According to r²SCAN, the (001) facet of Sc₆CN₂ in No. 12 (Sc termination above Sc and C) has a work function Φ of 3.50 eV.

According to r²SCAN+rVV10, the (041) facet of PtTaTe₅ in No. 63 (Te termination above Te (out of PtTe₂), Ta, Te and Te) has a work function Φ of 4.97 eV.

According to r²SCAN, the (010) facet of GaPd₃La₄ in No. 25 (La₂PdGa termination above La₂Pd₂) has a work function Φ of 3.11 eV.

At the r²SCAN level, the (111) facet of β-Mn-type Al₂Mo₃C (3 Al termination above 3 Mo) shows a work function Φ of 4.37 eV.

At the r²SCAN level, the (100) facet of CsCl-type AgLa (a half layer of Ag termination above La) shows a work function Φ of 3.63 eV.

At the r²SCAN level, the (103) facet of RhMnSrGe₂ in No. 119 (Rh termination above Ge) shows a work function Φ of 3.86 eV.

According to r²SCAN, the (001) surface of PrSn2 in Cmmm (ending in Pr2Sn over 3 Sn) has a work function Φ of 3.13 eV.

According to r²SCAN, the (011) facet of SnIn₅Mg₆ in No. 71 (In termination above Mg, In, Mg, In, Mg, In, Mg and In) has a work function Φ of 3.95 eV.

According to r²SCAN, the (101̄1) facet of C14 Laves phase Ru₂Sm (a half layer of Ru termination above SmRu) has a work function Φ of 3.07 eV.

According to r²SCAN, the (100) facet of L12 Rh₃Ta (2 Rh termination above TaRh) has a work function Φ of 4.50 eV.

According to r²SCAN, the (100) facet of MoSb₂S in No. 12 (a half layer of Sb termination above S, Sb, Mo, Mo, Sb, S, Sb, Sb, S and Sb) has a work function Φ of 4.71 eV.

At the r²SCAN level, the (101) surface of ZrPd2Pt5 in I4/mmm (ending in Pd over Pt and Zr) shows a work function Φ of 4.69 eV.

At the r²SCAN level, the (101) surface of D023 ZrAl3 in I4/mmm (ending in Al over Al, Al and Zr) shows a work function Φ of 4.69 eV. Measurements on ZrAl3 (phase not stated) find a work function of 3.31 eV (1400 K, approximate).

According to r²SCAN, the (011) facet of lanthanum nickel carbide (LaNiC₂) in No. 38 (a half layer of La termination above C) has a work function Φ of 1.75 eV.

At the r²SCAN level, the (010) facet of FeNbGe in No. 38 (FeNbGe termination above Fe) shows a work function Φ of 4.32 eV.

According to r²SCAN, the (001) facet of MgCe in No. 123 (a half layer of Mg termination above Ce) has a work function Φ of 3.38 eV.

At the r²SCAN+rVV10 level, the (10-11) surface of BaTiSe3 in P63/mmc (ending in half a plane of Se over Ti) shows a work function Φ of 6.18 eV.

According to r²SCAN, the (100) facet of RhRuMnTa in No. 216 (a half layer of RuRh termination above TaMn) has a work function Φ of 3.96 eV.

According to r²SCAN, the (10-11) surface of SrRu2O8 in R-3 (ending in O over RuO) has a work function Φ of 6.27 eV.

At the r²SCAN level, the (001) facet of LaGe₅ in No. 71 (2 Ge termination above LaGe) shows a work function Φ of 4.53 eV.

At the r²SCAN level, the (100) surface of HfRuIrGa in F-43m (ending in RuIr over HfGa) shows a work function Φ of 4.24 eV.

According to r²SCAN, the (0001) facet of ZnCr₃S₆O₂₄ in No. 146 (Cr termination above 3 O) has a work function Φ of 7.33 eV.

At the r²SCAN level, the (110) facet of FeSi-type AlPd (Al termination above AlPd) shows a work function Φ of 4.61 eV.

At the r²SCAN level, the (0001) facet of Cu₂YLiP₂ in No. 164 (a half layer of Li termination above Cu) shows a work function Φ of 2.84 eV.